Task: estimate the HSE06 result for a tin substitutional on hafnium neighboring an aluminum substitutional on hafnium in m-hafnium oxide (charge 0, spin 1/2, about C1 symmetry, nucleus: Sn with 7 O at 2.03 to 2.37 Å, part of the defect, 2.28 Å from the atom with the most spin) (remark: a lower, rearranged state exists; the isotropic part lacks core polarization).
Answer: principal ¹¹⁹Sn hyperfine value (smallest in size) 68.3 MHz, principal ¹¹⁹Sn hyperfine value (middle in size) 73.2 MHz and principal ¹¹⁹Sn hyperfine value (largest in size) 83.1 MHz

Q: What does HSE06 give for a tin substitutional on silicon neighboring a phosphorus substitutional on silicon in alpha-quartz silica in P3<sub>2</sub>21 (charge 0, spin 1/2, about C1 symmetry, nucleus: Sn with 4 O at 1.96 to 2.17 Å, part of the defect and with the most spin) (remark: the isotropic part lacks core polarization)?
A: The principal ¹¹⁹Sn hyperfine value (smallest in size) is -15885 MHz, the principal ¹¹⁹Sn hyperfine value (middle in size) is -15937 MHz and the principal ¹¹⁹Sn hyperfine value (largest in size) is -16549 MHz.

Q: What does HSE06 give for Zn on Sn's site in rutile SnO2 in P42/mnm (charge -1, spin 1/2, about Cs symmetry, nucleus: Sn with 6 O at 2.06 to 2.07 Å, 4.8 Å from the atom with the most spin, mean of 2 alike) (remark: the isotropic part lacks core polarization)?
A: The principal ¹¹⁹Sn hyperfine value (smallest in size) is 10.9 MHz, the principal ¹¹⁹Sn hyperfine value (middle in size) is 13.1 MHz and the principal ¹¹⁹Sn hyperfine value (largest in size) is 13.2 MHz.